{"formula": "GeO6Sc2Ti", "sg": "No. 146", "xc": "RPBE", "atomic volume [Å³/atom]": 12.4}
{"formula": "Ag5NiSn2", "sg": "Pmm2", "case": "+2.4% uniaxial strain along [001]", "xc": "LDA", "DOS within ~0.2 eV of EF [states/eV per atom]": 0.328, "σ_uniaxial (tensile > 0) [GPa]": 1.882}
{"formula": "ClNZn2", "sg": "No. 156", "case": "(0001) biaxial strain, ε = +2%", "xc": "PET-MAD-S 1.6+D3(BJ) (machine-learned potential)", "strain energy per atom [meV/atom]": 8.426, "mean in-plane stress σ∥ (positive = tensile) [GPa]": 4.021}
{"formula": "Ba2HgO4Zn", "sg": "No. 123", "case": "(001) biaxial strain, ε = +2%", "xc": "PBE", "lowest zone-center optical phonon frequency (negative if imaginary) [1/cm]": 42.84}
{"formula": "AgAu3Se2", "sg": "No. 166", "xc": "AM05", "DOS within ~0.2 eV of EF [states/eV per atom]": 0.468}
{"formula": "MgZnTe2", "sg": "R-3m", "xc": "vdW-DF-C09", "atomic volume [Å³/atom]": 24.6}
{"formula": "N4NbTa3", "sg": "No. 5", "case": "[010], [100] shear strain component = +1.12%", "xc": "r2SCAN", "mh* (harmonic average over directions) [m₀]": 0.185, "strain energy per atom [meV/atom]": 1.021, "shearing stress [GPa]": 2.682}
{"formula": "Pb3SSeTe", "sg": "No. 156", "xc": "MACE-MPA-0 (machine-learned potential)", "atomic volume [Å³/atom]": 30.9}
{"formula": "LiCoTi2F11", "sg": "C2/m", "xc": "PBE+U", "maximum atom-resolved spin moment [μ_B]": 2.810}
{"formula": "S7SeSn8", "sg": "No. 42", "case": "with the lattice vectors of Pb8S7Se", "xc": "HSE06", "remark": "doubtful", "calculated minimum direct band gap [eV]": 1.423}
{"formula": "Cu3TaTi2", "sg": "No. 156", "xc": "PBE", "remark": "doubtful: it includes the strain energy of another functional's geometry", "formation enthalpy [eV per atom]": 0.16}
{"formula": "O6SnSr2Zr", "sg": "No. 25", "xc": "PBEsol", "formation enthalpy [eV per atom]": -2.85}
{"formula": "MoPt5", "sg": "Cm", "case": "+3% biaxial strain in the (001) plane, other dimensions held", "xc": "MACE-MPA-0 (machine-learned potential)", "strain energy per atom [meV/atom]": 36.34, "mean in-plane stress σ∥ (positive = tensile) [GPa]": 11.24}
{"formula": "NbSe2 (niobium diselenide)", "case": "isolated sheet, biaxial strain ε∥ = +2.4%", "xc": "PBE", "lowest zone-center optical phonon frequency (negative if imaginary) [1/cm]": 118.2}
{"formula": "BaO6SrZr2", "sg": "No. 225", "xc": "PBE", "remark": "doubtful: it includes the strain energy of another functional's geometry", "formation enthalpy [eV per atom]": -3.23}
{"formula": "NbO8Ta3", "sg": "No. 71", "xc": "PBEsol", "calculated density [g/cc]": 9.049, "nearest-neighbor distance averaged over all atoms [Å]": 2.010, "unit-cell parameter a [Å]": 5.741, "b-axis length [Å]": 6.986, "c lattice constant [Å]": 6.989, "mean distance d_avg of the 6 nearest atoms from the Ta site [Å]": 2.040}
{"formula": "PbSi5Sn2", "sg": "No. 35", "xc": "LDA", "formation enthalpy [eV per atom]": 0.19}
{"formula": "Sc2SeTe2", "sg": "No. 187", "case": "(0001) biaxial strain, ε = -2%", "xc": "PBE", "unit-cell parameter a [Å]": 4.276, "c lattice constant [Å]": 9.400, "calculated density [g/cc]": 4.732, "nearest-neighbor distance averaged over all atoms [Å]": 2.780, "minimum first-shell coordination distance d_min of Sc [Å]": 2.469, "longest Sc bond length in the first coordination shell [Å]": 3.011}
{"formula": "Ge2Mg8SiSn", "sg": "No. 139", "xc": "r2SCAN", "calculated minimum direct band gap [eV]": 0.356}
{"formula": "C2Lu6SnZn", "sg": "No. 123", "xc": "PET-MAD-S 1.6 (machine-learned potential)", "bulk elastic modulus [GPa]": 97}
{"formula": "beta-gallium(II) sulfide", "case": "(0001) biaxial strain, ε = +2%", "xc": "PBE+D3(BJ)", "remark": "doubtful", "strain energy per atom [meV/atom]": 6.476}
{"formula": "Bi2ScAlO6", "sg": "P4/mmm", "case": "at 10 GPa", "xc": "PBEsol", "calculated bandgap [eV]": 1.10}
{"formula": "AgAs2MnSr", "sg": "No. 119", "xc": "LAK", "calculated bandgap [eV]": 0.00}
{"formula": "CaF8Ga2H2Sr", "sg": "No. 139", "case": "(100) biaxial strain, ε = -2%", "xc": "PBE", "calculated minimum direct band gap [eV]": 4.817}